Relaxed structures from a DFT study of an N dangling bond (backed by two Si) near the interface of Si3N4 on the polar faces of Al0.25Ga0.75N

They can include metastable forms and reference structures, such as a clean host or a free molecule. Learned potentials proposed many of the starting structures, and made any amorphous part.

A reaction's end (Al20Ga55H21N146Si50), relaxed in HSE06:
292
Lattice="11.4786 0 0 -0.4415 11.4701 0 -0.3003 -0.2072 23.7841" pbc="T T T"
H 7.265 10.322 0.01
N 10.172 1.196 0.475
N 0.01 6.636 0.542
N 9.152 4.404 0.669
N 6.965 1.976 0.805
N 3.794 2.702 0.845
N 0.724 3.511 0.837
N 6.059 5.023 0.801
N 2.102 8.897 0.846
N 10.539 9.679 0.826
N 4.286 11.07 0.765
N 1.613 0.413 0.945
N 8.284 7.367 0.909
N 5.221 8.036 0.919
N 3.075 5.804 0.979
N 7.45 10.415 0.998
Ga 8.717 2.499 1.243
Ga 10.114 7.859 1.339
Al 9.228 10.965 1.319
Ga 6.518 0.268 1.424
Ga 3.34 0.881 1.438
Al 0.382 1.671 1.36
Ga 5.659 3.183 1.406
Ga 10.924 4.866 1.393
Ga 7.814 5.567 1.442
Ga 1.764 7.05 1.382
Al 0.816 10.187 1.419
Ga 2.552 4.091 1.465
Al 4.739 6.266 1.471
Ga 6.967 8.625 1.538
Ga 3.881 9.326 1.494
N 9.211 10.933 3.234
N 0.343 1.75 3.274
N 8.777 2.512 3.252
N 10.949 4.843 3.306
N 10.085 7.838 3.295
N 0.846 10.073 3.327
N 6.513 0.198 3.371
N 3.478 0.947 3.384
N 5.644 3.314 3.363
N 2.558 4.049 3.41
N 7.813 5.543 3.367
N 4.81 6.326 3.386
N 1.715 7.111 3.376
N 6.935 8.608 3.447
N 3.883 9.317 3.42
Ga 1.672 0.442 3.92
Ga 10.082 1.238 3.941
Ga 6.984 2.007 3.928
Al 3.026 5.825 3.922
Ga 10.532 9.644 3.931
Ga 3.887 2.748 3.991
Ga 0.787 3.516 3.966
Ga 9.189 4.283 3.951
Al 6.075 5.05 3.975
Ga -0.05 6.604 3.993
Ga 8.315 7.337 3.979
Al 5.203 8.076 4.016
Al 2.125 8.852 3.998
Ga 7.439 10.428 3.97
Ga 4.332 11.138 4.036
N 2.992 5.838 5.849
N 1.687 0.457 5.892
N 10.09 1.223 5.892
N 6.983 1.953 5.9
N 3.888 2.745 5.932
N 0.767 3.54 5.92
N 9.246 4.296 5.9
N 6.102 5.037 5.86
N -0.04 6.554 5.942
N 8.328 7.356 5.914
N 5.187 8.126 5.895
N 2.158 8.849 5.898
N 10.528 9.647 5.881
N 7.417 10.45 5.921
N 4.364 11.125 5.985
Al 6.544 0.208 6.532
Ga 8.756 2.494 6.512
Ga 5.664 3.253 6.532
Ga 2.563 4.047 6.521
Al 10.977 4.797 6.524
Ga 7.868 5.553 6.498
Ga 4.769 6.315 6.514
Al 1.716 7.09 6.488
Ga 10.105 7.87 6.533
Ga 6.971 8.64 6.507
Al 3.89 9.361 6.524
Ga 0.825 10.142 6.546
Ga 9.205 10.913 6.543
Ga 3.448 0.958 6.562
Ga 0.378 1.733 6.556
N 6.541 0.212 8.436
N 10.993 4.785 8.42
N 7.83 5.548 8.433
N 1.729 7.091 8.377
N 3.926 9.325 8.413
N 3.427 0.994 8.522
N 0.418 1.696 8.526
N 8.761 2.498 8.453
N 5.637 3.279 8.489
N 2.615 4.003 8.481
N 4.831 6.311 8.473
N 10.105 7.907 8.474
N 6.949 8.622 8.451
N 0.847 10.185 8.516
N 9.213 10.912 8.494
Ga 9.201 4.305 9.031
Ga -0.036 6.6 9.02
Ga 8.315 7.352 9.019
Al 5.227 8.085 9.028
Ga 10.089 1.233 9.11
Ga 6.987 1.994 9.093
Al 3.904 2.751 9.096
Ga 0.848 3.511 9.129
Al 6.111 5.028 9.052
Ga 3.027 5.812 9.085
Ga 2.157 8.853 9.104
Ga 7.43 10.405 9.087
Ga 4.316 11.129 9.066
Al 1.721 0.448 9.161
Ga 10.561 9.69 9.187
N 6.139 4.995 10.947
N -0.008 6.641 10.941
N 8.348 7.371 10.927
N 5.222 8.081 10.915
N 3.919 2.755 10.992
N 9.205 4.309 10.953
N 2.978 5.842 11.03
N 4.28 11.043 11.007
N 1.696 0.445 11.078
N 10.077 1.296 11.054
N 7.054 1.977 11.063
N 0.835 3.493 11.128
N 2.187 8.805 11.07
N 7.441 10.408 11.051
N 10.564 9.752 11.205
Ga 10.979 4.864 11.518
Ga 6.478 0.166 11.598
Al 0.367 1.701 11.639
Al 8.8 2.58 11.591
Ga 5.681 3.22 11.621
Ga 7.873 5.61 11.596
Ga 4.795 6.269 11.558
Ga 10.104 7.897 11.595
Ga 6.993 8.592 11.564
Al 3.936 9.261 11.594
Ga 3.483 0.96 11.702
Al 1.68 7.07 11.665
Ga 2.63 4.053 11.765
Ga 9.143 11.027 11.756
Ga 0.951 10.114 11.857
H 0.259 1.474 13.214
H 3.694 1.111 13.28
N 6.128 0.04 13.435
N 8.964 2.957 13.401
N 10.815 5.211 13.436
N 8.094 5.758 13.515
N 5.045 6.109 13.454
N 1.405 7.159 13.536
N 9.994 7.817 13.487
N 6.993 8.28 13.451
N 4.069 8.69 13.547
N 3.029 4.268 13.626
N 5.621 3.133 13.73
N 9.047 0.011 13.812
N 1.586 9.832 13.805
H 6.599 3.377 13.923
H 0.013 4.55 13.851
H 4.273 9.623 13.938
Si 9.19 4.575 13.956
Si 8.403 7.407 14.006
Si 5.502 7.622 14.04
Si -0.205 6.849 14.093
H 0.532 2.651 14.22
Si 4.615 4.648 14.209
Si 2.396 8.349 14.304
H 9.347 10.982 14.357
Si 5.659 1.365 14.47
Si 6.987 11.2 14.498
Si 8.884 1.735 14.583
N 0.626 3.401 14.913
Si 2.234 3.924 15.076
Si 0.912 10.593 15.106
N 7.305 1.393 15.171
N 1.551 0.792 15.389
N 10.686 10.64 15.517
N 9.327 4.333 15.62
N 10.176 1.85 15.749
N 3.393 2.746 15.697
N 8.468 7.841 15.709
N 4.687 0.484 15.771
N -0.36 6.797 15.845
N 5.69 7.668 15.751
N 6.606 10.185 15.793
N 4.768 4.817 15.949
Si 10.736 3.459 15.985
N 2.824 8.072 15.998
Si -0.071 0.783 16.136
Si 3.051 1.184 16.128
N 2.053 5.328 16.15
H 9.125 5.057 16.299
Si 7.046 8.587 16.29
Si 9.793 7.524 16.748
Si 4.382 7.949 16.75
N 1.275 10.003 16.743
Si 4.552 3.337 16.839
Si 5.284 10.875 16.781
Si 0.613 5.816 16.932
H 6.44 2.081 16.965
Si 3.501 5.406 17.024
Si -0.378 10.16 17.133
N -0.095 4.199 17.369
Si 2.513 9.167 17.439
N 4.245 9.593 17.387
N 5.686 2.359 17.599
H 6.81 6.088 17.698
N 2.615 1.358 17.787
N 10.272 8.884 17.768
N -0.136 0.275 17.856
N 9.385 6.329 17.902
N 6.844 0.13 18.041
N 3.478 4.01 18.037
N 4.055 6.714 17.952
N 7.074 8.78 17.998
H 2.091 0.603 18.202
N 0.609 6.768 18.394
Si 7.909 5.861 18.665
Si 7.359 10.361 18.722
Si 2.645 2.747 18.76
N 9.931 2.295 18.919
H 8.998 2.74 18.936
Si 11.038 3.594 18.923
Si 5.921 1.29 19.018
Si 10.552 6.435 19.154
N 2.104 8.85 19.177
Si 10.356 0.665 19.25
N 8.179 4.339 19.254
N 8.968 10.66 19.338
Si 10.096 9.255 19.469
Si 6.502 8.119 19.551
N 1.131 3.048 19.723
Si 4.262 6.317 19.688
N 4.941 -0.003 19.8
Si 1.562 7.288 19.768
N -0.412 4.984 19.911
N 3.574 2.391 20.121
N 5.302 4.939 20.097
N 7.489 6.86 20.08
N 9.908 7.711 20.121
N 4.885 7.952 20.112
N 2.551 5.898 20.151
N 6.613 9.766 20.156
N 6.232 2.497 20.268
Si 6.985 4.078 20.327
N 2.105 0.302 20.351
N -0.045 9.858 20.428
Si 1.702 10.048 20.423
Si 1.203 4.773 20.574
Si 4.774 9.76 20.638
Si 3.725 0.769 20.66
Si 4.772 3.403 20.653
Si 1.083 1.539 20.934
N 10.959 0.887 21.023
H -0.419 10.655 20.955
Si 8.684 7.355 21.274
H 0.112 8.209 21.342
N 0.682 7.366 21.411
N 3.13 9.896 21.507
Si 7.256 10.087 21.749
N 8.35 0.281 22.008
N 7.275 4.32 22.077
N 8.221 8.746 22.127
N 0.781 4.845 22.249
N 9.533 6.008 22.188
N 5.52 10.163 22.242
H 7.54 0.817 22.335
N 4.022 0.94 22.34
N 4.446 3.664 22.323
Si 9.787 1.243 22.387
N 1.628 2.32 22.359
N 10.084 3.028 22.375
H 5.409 6.148 22.449
Si -0.198 6.25 22.511
Si 8.91 4.398 22.669
Si 5.716 4.756 22.833
Si 4.036 10.83 22.798
Si 3.387 2.413 22.909
Si 0.324 3.346 22.9
H 1.87 8.672 23.61
H 10.185 9.45 23.588
H 7.939 7.312 23.682
H 4.947 7.866 23.684

A reaction's end (Al20Ga55H21N146Si50), relaxed in HSE06:
292
Lattice="11.4786 0 0 -0.4415 11.4701 0 -0.3003 -0.2072 23.7841" pbc="T T T"
H 7.259 10.333 0.01
N 10.167 1.203 0.48
N 0.003 6.639 0.536
N 9.144 4.411 0.674
N 6.961 1.98 0.804
N 3.789 2.704 0.849
N 0.72 3.517 0.836
N 6.049 5.027 0.81
N 2.097 8.9 0.846
N 10.535 9.684 0.824
N 4.283 11.072 0.767
N 1.609 0.416 0.949
N 8.279 7.371 0.907
N 5.216 8.039 0.922
N 3.071 5.807 0.978
N 7.447 10.418 0.998
Ga 8.717 2.497 1.243
Ga 10.109 7.863 1.336
Al 9.225 10.972 1.318
Ga 6.515 0.271 1.425
Ga 3.336 0.882 1.442
Al 0.377 1.675 1.359
Ga 5.654 3.182 1.411
Ga 10.92 4.87 1.393
Ga 7.808 5.573 1.447
Ga 1.758 7.053 1.379
Al 0.812 10.19 1.421
Ga 2.546 4.094 1.467
Al 4.731 6.272 1.479
Ga 6.963 8.63 1.539
Ga 3.876 9.329 1.496
N 9.208 10.935 3.234
N 0.341 1.753 3.274
N 8.773 2.514 3.252
N 10.945 4.845 3.306
N 10.082 7.84 3.293
N 0.843 10.075 3.328
N 6.51 0.2 3.372
N 3.475 0.948 3.386
N 5.642 3.315 3.366
N 2.555 4.051 3.411
N 7.809 5.546 3.369
N 4.806 6.328 3.39
N 1.712 7.112 3.375
N 6.932 8.61 3.448
N 3.88 9.319 3.421
Ga 1.669 0.443 3.921
Ga 10.08 1.24 3.941
Ga 6.982 2.009 3.931
Al 3.021 5.827 3.925
Ga 10.529 9.646 3.931
Ga 3.884 2.75 3.993
Ga 0.784 3.518 3.967
Ga 9.185 4.284 3.952
Al 6.072 5.052 3.978
Ga -0.053 6.606 3.993
Ga 8.312 7.34 3.98
Al 5.2 8.078 4.018
Al 2.122 8.853 3.999
Ga 7.437 10.431 3.97
Ga 4.33 11.139 4.038
N 1.686 0.457 5.892
N 10.089 1.223 5.892
N 6.982 1.953 5.901
N 3.887 2.745 5.933
N 0.766 3.54 5.92
N 9.245 4.296 5.901
N 6.101 5.038 5.861
N 2.991 5.838 5.85
N -0.041 6.555 5.942
N 8.327 7.356 5.914
N 5.186 8.126 5.896
N 2.157 8.849 5.898
N 10.527 9.647 5.881
N 7.416 10.45 5.921
N 4.363 11.125 5.986
Al 6.543 0.208 6.533
Ga 8.756 2.494 6.513
Ga 5.663 3.253 6.533
Ga 2.562 4.047 6.522
Al 10.976 4.797 6.524
Ga 7.867 5.553 6.499
Ga 4.768 6.315 6.515
Al 1.715 7.09 6.489
Ga 10.104 7.87 6.534
Ga 6.97 8.64 6.508
Al 3.889 9.361 6.525
Ga 0.824 10.142 6.546
Ga 9.204 10.913 6.543
Ga 3.447 0.958 6.563
Ga 0.377 1.733 6.557
N 6.541 0.21 8.436
N 10.994 4.784 8.419
N 7.831 5.547 8.433
N 1.729 7.089 8.377
N 3.927 9.323 8.413
N 3.427 0.992 8.522
N 0.419 1.695 8.525
N 8.761 2.497 8.453
N 5.637 3.278 8.49
N 2.615 4.001 8.481
N 4.832 6.309 8.473
N 10.106 7.905 8.474
N 6.95 8.621 8.451
N 0.847 10.184 8.515
N 9.213 10.911 8.494
Ga 9.201 4.304 9.03
Ga -0.035 6.598 9.02
Ga 8.316 7.35 9.02
Al 5.228 8.083 9.028
Ga 10.09 1.232 9.11
Ga 6.988 1.992 9.093
Al 3.904 2.749 9.096
Ga 0.849 3.509 9.13
Al 6.112 5.026 9.053
Ga 3.028 5.81 9.085
Ga 2.158 8.851 9.103
Ga 7.431 10.404 9.088
Ga 4.316 11.128 9.066
Al 1.721 0.446 9.16
Ga 10.562 9.689 9.188
N 6.142 4.992 10.948
N -0.006 6.638 10.941
N 8.351 7.367 10.928
N 5.225 8.078 10.915
N 3.921 2.751 10.991
N 9.208 4.306 10.952
N 2.982 5.838 11.03
N 4.281 11.04 11.007
N 1.698 0.442 11.077
N 10.079 1.293 11.053
N 7.055 1.973 11.062
N 0.838 3.49 11.127
N 2.191 8.801 11.066
N 7.443 10.405 11.05
N 10.567 9.75 11.204
Ga 10.982 4.859 11.518
Ga 6.479 0.162 11.599
Al 0.369 1.698 11.638
Al 8.801 2.577 11.589
Ga 5.683 3.216 11.621
Ga 7.876 5.605 11.598
Ga 4.798 6.266 11.559
Ga 10.107 7.894 11.594
Ga 6.996 8.589 11.563
Al 3.939 9.257 11.594
Ga 3.484 0.957 11.703
Al 1.684 7.067 11.662
Ga 2.634 4.05 11.766
Ga 9.144 11.024 11.757
Ga 0.955 10.111 11.854
H 0.261 1.472 13.213
H 3.697 1.11 13.279
N 6.129 0.035 13.437
N 8.96 2.954 13.398
N 10.821 5.203 13.436
N 8.101 5.752 13.518
N 5.053 6.104 13.455
N 1.412 7.153 13.533
N 10.001 7.81 13.486
N 6.999 8.276 13.451
N 4.078 8.683 13.545
N 3.039 4.264 13.626
N 5.629 3.129 13.728
N 9.049 0.005 13.808
N 1.601 9.826 13.793
H 6.608 3.369 13.916
H 0.018 4.541 13.854
H 4.28 9.617 13.935
Si 9.197 4.567 13.958
Si 8.409 7.401 14.004
Si 5.509 7.618 14.04
Si -0.197 6.84 14.089
H 0.544 2.649 14.221
Si 4.626 4.643 14.209
Si 2.404 8.343 14.3
H 9.353 10.979 14.351
Si 5.664 1.362 14.472
Si 6.991 11.197 14.498
Si 8.89 1.73 14.578
N 0.636 3.399 14.915
Si 2.243 3.921 15.077
Si 0.922 10.588 15.09
N 7.31 1.389 15.17
N 1.561 0.786 15.377
N 10.695 10.63 15.485
N 9.335 4.324 15.624
N 10.189 1.844 15.727
N 3.405 2.744 15.699
N 8.473 7.835 15.708
N 4.693 0.486 15.778
N -0.348 6.789 15.839
N 5.696 7.667 15.752
N 6.612 10.184 15.797
Si 10.747 3.45 15.996
N 4.785 4.813 15.95
N 2.832 8.069 15.995
Si -0.067 0.772 16.122
Si 3.051 1.183 16.128
N 2.07 5.328 16.149
H 9.166 5.076 16.278
Si 7.053 8.588 16.288
Si 9.812 7.527 16.732
Si 4.387 7.951 16.748
N 1.276 9.991 16.725
Si 4.563 3.332 16.84
Si 5.288 10.875 16.785
Si 0.625 5.803 16.931
H 6.448 2.066 16.962
Si 3.516 5.402 17.024
Si -0.381 10.151 17.107
N -0.074 4.201 17.368
Si 2.513 9.168 17.433
N 4.247 9.592 17.389
N 5.709 2.367 17.604
H 6.806 6.104 17.626
N -0.139 0.252 17.826
N 2.602 1.363 17.783
N 10.273 8.877 17.754
N 9.397 6.319 17.885
N 6.839 0.125 18.044
N 3.496 4.009 18.042
N 4.071 6.712 17.953
N 7.08 8.774 18.001
H 2.041 0.623 18.18
N 0.612 6.77 18.387
Si 7.899 5.949 18.601
Si 7.371 10.367 18.722
Si 2.645 2.749 18.76
H 8.535 3.578 18.832
N 9.929 2.317 18.891
Si 11.031 3.54 18.914
Si 5.932 1.295 19.025
Si 10.564 6.43 19.149
Si 10.334 0.737 19.196
N 8.096 4.407 19.248
N 2.103 8.854 19.174
N 8.975 10.677 19.32
Si 10.092 9.272 19.454
Si 6.489 8.128 19.551
N 1.153 3.064 19.735
Si 4.244 6.33 19.69
N 4.95 0.005 19.81
Si 1.556 7.294 19.764
N -0.427 4.97 19.894
N 3.582 2.377 20.111
N 5.291 4.946 20.114
N 2.546 5.905 20.149
N 7.471 6.835 20.057
N 9.89 7.714 20.096
N 4.879 7.955 20.12
N 6.615 9.766 20.154
N 2.097 0.307 20.349
N 6.235 2.524 20.272
Si 6.915 4.122 20.376
N -0.053 9.858 20.427
Si 1.69 10.054 20.416
Si 1.187 4.767 20.559
Si 4.771 9.771 20.639
Si 3.718 0.761 20.663
Si 4.75 3.397 20.663
Si 1.07 1.543 20.934
H -0.427 10.68 20.923
N 10.954 0.889 21.036
Si 8.685 7.349 21.262
H 0.102 8.218 21.334
N 0.667 7.371 21.4
N 3.127 9.908 21.5
Si 7.252 10.084 21.75
N 8.349 0.267 22.025
N 7.265 4.359 22.087
N 8.198 8.725 22.117
N 0.774 4.849 22.24
N 9.527 6.007 22.178
N 5.516 10.163 22.243
N 4.018 0.944 22.342
N 4.431 3.667 22.329
H 7.545 0.795 22.375
Si 9.79 1.241 22.375
N 1.623 2.322 22.363
N 10.073 3.035 22.382
H 5.374 6.155 22.459
Si -0.201 6.252 22.503
Si 8.91 4.402 22.68
Si 4.033 10.833 22.8
Si 3.372 2.41 22.915
Si 0.318 3.35 22.898
Si 5.69 4.767 22.85
H 1.865 8.678 23.61
H 10.191 9.459 23.586
H 7.932 7.318 23.68
H 4.941 7.868 23.687
